First-principles data

[r2SCAN] orthorhombic ZnBeSe2 (Pmn2_1), 600 K: median free path (heat carriers) = 54 nm, median speed (heat carriers) = 2.4 km/s, median lifetime (heat carriers) = 21 ps
[r2SCAN+rVV10 and r2SCAN] tetragonal AgGaSnTe4 (I-4): elastic constant (C11) = 42.3 GPa, elastic constant (C12) = 19.0 GPa, elastic constant (C13) = 27.1 GPa, elastic constant (C33) = 46.5 GPa, elastic constant (C44) = 23.2 GPa, elastic constant (C66) = 18.6 GPa
[r2SCAN] monoclinic K3LiIrO4 (C2/c), 300 K: frequency below which heat is carried (50%) = 46 cm-1, frequency below which heat is carried (90%) = 203 cm-1
[r2SCAN+U] Zn3MnF8 (Cm): rms displacement at 298 K (Zn, a) = 0.116 Å, rms displacement at 298 K (Zn, b) = 0.104 Å, rms displacement at 298 K (Zn, c) = 0.108 Å, rms displacement at 298 K (Mn, a) = 0.117 Å, rms displacement at 298 K (Mn, b) = 0.099 Å, rms displacement at 298 K (Mn, c) = 0.119 Å